Compound	System	Theory	Remark	Reaction energy with the products still adsorbed, referenced to the separated reactants [eV]
amorphous HfO2 film surface with an areal OH density of 6.7/nm²	reaction SiPh(OMe)3 → SiPh(OMe)2* + OMe* (SiPh(OMe)3 = trimethoxy(phenyl)silane), 1.19 nm² cell	rev-vdW-DF2//r²SCAN+rVV10	not checked against measurements; one patch of a glass that a learned potential made; other bonds change too	-1.33